Calculations on an inhibitor layer of methoxytrimethylsilane (bound by SiMe3(OMe) + H* → SiC3H9* + CH4O) on amorphous HfO2 with 6.7 OH/nm² (1.19 nm² cell) with optB88-vdW//r²SCAN+rVV10 (remark: r2SCAN+rVV10 missed its lab check on layers' densities and losses; one patch of a glass that a learned potential made) yield a saturation packing density, limited by available sites or by a loss of over 0.5 eV in energy gain relative to the first molecule of 3.3 molecules per nm².

With rev-vdW-DF2, we obtain for C2 on the Si-terminated IrSi(011) surface (axes b < a < c) a nearest-neighbour C_ads–Ir_surf distance of 1.96 Å, a nearest-neighbour C_ads–Si_surf distance of 1.84 Å and a carbon–carbon bond length in the adsorbate of 1.28 Å.

With r²SCAN+rVV10//rev-vdW-DF2, we obtain for the surface reaction MoO(CH3)Cl2_ads → MoOCl2_ads + CH3_ads over Mo(110) (remark: this method puts whole depositions too far uphill; a bond is so stretched that an adsorbate may be little more than its pieces) a reaction energy with each species adsorbed separately of -0.46 eV.

Calculations on the gas-phase dissociative ionization e⁻ + Si(NMe2)(OMe)2 → Si(OMe)2 + NMe2⁺ + 2 e⁻ with CCSD(T)//ωB97X-D3(BJ) (remark: not checked against measurements; a ground state's spin is unsure; the ion is taken intact, though it has a lower isomer) yield a thermochemical threshold Eth(0 K) of 10.90 eV.